Computed values

At the r²SCAN+rVV10 level, the reaction Ti-O + HF → Ti-F + H-O of one molecule with one Ti-O bond in glassy TiO2 (one typical site with d(Ti–O) = 1.92 Å, CN(attacked Ti) = 6 O, CN(leaving O) = 3 Ti, ∠Ti–O–Ti = 97° and 155° to this bond, no molecule present yet) (remark: a learned potential made the glass) shows a net charge on the attacked Ti by Bader partitioning of 2.31 e and a Bader charge on the leaving O atom of -1.18 e.